Computed values

r2SCAN run on LaRu2As2 (space group I4/mmm) finished: bulk modulus B = 110 GPa
r2SCAN+rVV10 run on Ga2SeS (space group R3m) finished: bulk modulus B = 34 GPa
r2SCAN+rVV10 run on MgIBr (space group P3m1) finished: bulk modulus B = 20 GPa
r2SCAN run on Th2TaOs5O2 (space group I4/mmm) finished: bulk modulus B = 201 GPa
r2SCAN run on Ba2Mn2Ni8Be5SiAs4 (space group I4/mmm) finished: bulk modulus B = 96 GPa
r2SCAN+U run on Na2Sr2Ti9V2TcO28 (space group R-3) finished: bulk modulus B = 156 GPa
r2SCAN+rVV10 run on Sc2Zr4O8Se2S (space group P-3m1) finished: bulk modulus B = 89 GPa
r2SCAN run on CaCo2P2 (space group P-3m1) finished: bulk modulus B = 116 GPa
r2SCAN run on CoPd3Se (space group P2_1) finished: bulk modulus B = 131 GPa
r2SCAN+U run on Be4NiO5 (space group Pmn2_1) finished: bulk modulus B = 215 GPa
r2SCAN run on U2Os3Ir (space group P6_3/mmc) finished: bulk modulus B = 227 GPa
r2SCAN run on YFeRhSi2 (space group P4/nmm) finished: bulk modulus B = 135 GPa
r2SCAN run on ErMnRu2B4 (space group P-6m2) finished: bulk modulus B = 164 GPa
r2SCAN run on ZnBe2Si3N6 (space group C2) finished: bulk modulus B = 229 GPa
r2SCAN run on MgPd2 (space group Pnma) finished: bulk modulus B = 128 GPa
r2SCAN run on ZrBeB (space group P63/mmc) finished: bulk modulus B = 177 GPa
r2SCAN+D4 run on La2PtBiSb (space group P-6m2) finished: bulk modulus B = 75 GPa
r2SCAN run on Nb2Fe (space group Pmmm) finished: bulk modulus B = 168 GPa
r2SCAN+rVV10 run on Cu2CdMn3O8 (space group P4332) finished: bulk modulus B = 165 GPa
r2SCAN run on Cu12GeV4S16 (space group R3m) finished: bulk modulus B = 47 GPa
r2SCAN run on CuBeAlWN4 (space group I-4) finished: bulk modulus B = 194 GPa
r2SCAN run on NiPd4 (space group P-3m1) finished: bulk modulus B = 181 GPa
r2SCAN run on titania (space group P3_121) finished: bulk modulus B = 7 GPa [observed: TiO2 (rutile, P42/mnm): bulk modulus 211 GPa]
r2SCAN+U run on trivanadium pentoxide (space group Cmcm) finished: bulk modulus B = 199 GPa [observed: V3O5 (P2/c): bulk modulus 269 GPa (single crystal, isothermal, linear PV fit, diamond anvil cell XRD)]
r2SCAN run on ilmenite-type calcium tin oxide finished: bulk modulus B = 138 GPa [observed: CaSnO3 (GdFeO3-type perovskite, Pnma): bulk modulus 163 GPa (isothermal, from high-pressure compression)]
r2SCAN run on Nb3Cr (space group Pm-3n) finished: bulk modulus B = 161 GPa
r2SCAN+rVV10 run on TlFeTe2 (space group C2/c) finished: bulk modulus B = 23 GPa
r2SCAN+rVV10 run on CdInSbTe (space group R3m) finished: bulk modulus B = 44 GPa
r2SCAN run on AlB2-type titanium diboride (space group P6/mmm) finished: bulk modulus B = 261 GPa [observed: bulk modulus 244 GPa]
r2SCAN run on NaAlTe2 (space group C2/c) finished: bulk modulus B = 17 GPa
r2SCAN+U run on Li4Mn8Fe3AlO16 (space group P-4m2) finished: bulk modulus B = 101 GPa
r2SCAN+U+rVV10 run on CuMoO3 (space group R-3m) finished: bulk modulus B = 28 GPa